Computed values

| formula | system | functional | remark | result |
|---|---|---|---|---|
| non-crystalline In-Ga oxide of metal composition In:Ga = 2:1 | O atom (bonded to 2 In and 2 Ga; 2.64 Å from the defect) at an O vacancy (charge +2; the missing O was bonded to 3 Ga; nearest metals Ga at 2.2 Å, Ga at 2.5 Å, Ga at 2.6 Å, Ga at 2.8 Å and Ga at 3.1 Å) | LAK on r2SCAN geometries | such values missed their lab check; a learned potential made the glass; the structure isn't a minimum in HSE06 | ¹⁷O quadrupolar coupling constant C_Q 2.77 MHz |
| non-crystalline In-Zn oxide of metal composition In:Zn = 1:5 | O atom (neighbours Zn at 2.00 Å (which has 4 O), Zn at 2.00 Å (3 O), Zn at 2.14 Å (4 O), In at 2.22 Å (6 O); 3.25 Å from the defect) at an O vacancy (charge 0; the missing O was bonded to 4 Zn; nearest metals Zn at 1.6 Å, Zn at 1.8 Å, Zn at 1.8 Å, Zn at 2.2 Å and Zn at 2.7 Å) | DFT-r2SCAN | such values missed their lab check; a learned potential made the glass; it may ionize in a larger cell | ¹⁷O quadrupolar coupling constant C_Q 0.81 MHz; quadrupolar asymmetry parameter ηQ 0.49 |